DFT results

freestanding (001)-oriented tetragonal HfO₂ (P42/nmc) thin film with a thickness of 6 cation layers, indexing cell 3.6 Å × 3.6 Å × 5.2 Å, H₂O uptake of 3 per 25 Å² per side by r2SCAN on r2SCAN+rVV10 geometries (remark: the same calculation in r2SCAN+rVV10 missed its lab check; the film left that phase as it relaxed, and what it became depends on the search) => energy change from the bare film (per H2O taken up, negative if favorable) -1.215 eV